Ba2TiRuO6 (P4/mmm) | MACE-MPA-0 (machine-learned potential) | volume: 13.3 Å³/atom
V6PdGa (Pm-3), on the lattice of Cr6PdGa | DFT-PBEsol | density of states within about 0.2 eV of the Fermi level: 1.598 states/eV per atom